First-principles data

[DFT (r2SCAN)] orthorhombic Cu₃PdY₂ (No. 69): unscreened Drude plasma energy = 4.75 eV, lowest bare plasma energy over all polarisations = 4.04 eV, energy of the lowest-lying plasmon = 11.86 eV, localized surface plasmon resonance quality factor −ε1/ε2 at 633 nm = 0.98, αs (opaque sample) = 34 %, fraction of daylight transmitted by a 10-nm-thick film = 42 %
[DFT (r2SCAN)] trigonal CaO₈P₂Pt (No. 147): mean Ca Bader volume = 12.9 Å^3, mean Pt Bader volume = 12.2 Å^3, mean P Bader volume = 2.8 Å^3, mean O Bader volume = 13.5 Å^3
[r2SCAN+rVV10] tetragonal Cl₃Fr₂K₅O₂ (No. 139): electron mass m* in the basal (ab) plane = 0.40 m₀, electron effective mass along the c axis = 0.49 m₀
[DFT (r2SCAN)] monoclinic MgRhSn₃ (No. 12): resistivity × MFP, worst axis = 33.3 ×10⁻¹⁶ Ω m²
[DFT (r2SCAN)] Hf3Fe2Co (P4/mmm): 5d orbital population per Hf atom (occupied states) = 3.2, occupied Hf 5d band center relative to the Fermi level = -2.48 eV, 3d orbital population per Fe atom (occupied states) = 6.9, occupied Fe 3d band center relative to the Fermi level = -1.70 eV, 3d orbital population per Co atom (occupied states) = 7.8, occupied Co 3d band center relative to the Fermi level = -2.42 eV
[DFT (r2SCAN)] monoclinic PdS₂Sc₆Se₃ (No. 12): real permittivity ε′ at 633 nm = -3.9, absorptive part ε2 of the complex permittivity for 633 nm light = 7.5
[r2SCAN+rVV10] orthorhombic I₇KNa₂Sn₂ (No. 44): mean K Bader volume = 25.5 Å^3, mean Na Bader volume = 10.0 Å^3, mean Sn Bader volume = 24.8 Å^3, mean I Bader volume = 53.0 Å^3
[DFT (r2SCAN)] tetragonal CaGe₂Mg₄ (No. 136): unscreened Drude plasma energy = 2.96 eV, lowest bare plasma energy over all polarisations = 2.61 eV, energy of the lowest-lying plasmon = 12.88 eV, αs (opaque sample) = 45 %, fraction of daylight transmitted by a 10-nm-thick film = 16 %, spectral width of the hyperbolic regime = 0.00 eV
[r2SCAN+rVV10] BaAuSbSe3 (P21/m): 5p orbital population per Sb atom (occupied states) = 2.4, 4p orbital population per Se atom (occupied states) = 4.8, barycentre of the filled part of the Se 4p band referenced to the valence band edge Ev = -2.89 eV
[hybrid DFT (HSE06)] monoclinic As₄Ba₃Ge₂ (No. 15): calculated VBM–CBM gap = 0.3 eV
[DFT (r2SCAN)] orthorhombic Nb₂Si₆V (No. 21): reflectance at a wavelength of 450 nm = 50 %, reflectance at a wavelength of 550 nm = 52 %, reflectance at a wavelength of 633 nm = 51 %, reflectance at a wavelength of 650 nm = 51 %
[DFT (r2SCAN)] monoclinic CoEr₂Si₂ (No. 12): color coordinate L* = 72, a* value = 0.00, b* = 2, chroma in the CIE L*a*b* colour space = 2
[r2SCAN+rVV10] rhombohedral Br₆PaTl (No. 148): volume per atom = 36 Å³ per atom
[DFT (r2SCAN)] orthorhombic Cu₅GeSc₆ (No. 71): interband part of Im ε(ω) at a photon energy of 0.5 eV = 71, interband part of Im ε(ω) at a photon energy of 0.75 eV = 25, interband part of Im ε(ω) at a photon energy of 1 eV = 15, interband part of Im ε(ω) at a photon energy of 1.25 eV = 14, interband part of Im ε(ω) at a photon energy of 1.5 eV = 11, interband part of Im ε(ω) at a photon energy of 2 eV = 9.9
[r2SCAN+rVV10] orthorhombic As₂Br₂Cs₅ (No. 64): effective mass of holes in the c direction = 35 m₀, effective hole mass parallel to b = 36 m₀
[DFT (r2SCAN)] NiPt6Cu (C2/m): DOS(EF) = 1.08 per eV per atom
[r2SCAN+rVV10] C17H15BrO (C2): minimum C–H interatomic distance = 1.08 Å, minimum C–O interatomic distance = 1.20 Å, minimum C–C interatomic distance = 1.39 Å, minimum C–Br interatomic distance = 1.90 Å
[DFT (r2SCAN)] tetragonal Al₂RuSc₃ (No. 123) (remark: metallic, and in good metals electrons carry most of the heat): B/G ratio = 1.60, longitudinal speed of sound = 6.50 km s⁻¹, speed of sound (transverse waves) = 3.79 km s⁻¹, average acoustic velocity = 4.21 km s⁻¹, Debye temperature (ΘD) = 476 K, minimum lattice contribution to the thermal conductivity = 1.1 W/(m·K)
[DFT (r2SCAN)] monoclinic AgHfSc (No. 12): mean Sc Bader volume = 12.6 Å^3, mean Hf Bader volume = 25.0 Å^3, mean Ag Bader volume = 24.8 Å^3
[r2SCAN+rVV10] K2CeSc2S6 (C2/m): E_above_hull = 33 meV per atom, atomisation energy per atom = 5.04 eV atom⁻¹, density = 2.92 g/cm^3
[hybrid DFT (HSE06)] monoclinic Ag₂S₃Si (No. 15): calculated VBM–CBM gap = 2.0 eV
[DFT (r2SCAN)] NbMnRuRh (F-43m), 99Ru Mössbauer spectrum: Ru Mössbauer isomer shift with respect to ruthenium metal = -0.17 mm/s, e²qQ for Ru = 0.00 mm/s
[hybrid DFT (HSE06)] rhombohedral IrMg₂MnO₆ (No. 146): calculated VBM–CBM gap = 0.6 eV
[r2SCAN+rVV10] monoclinic Cs₂Pm₂Se₆Zr (No. 12): formation energy from the elements = -1.9 eV atom⁻¹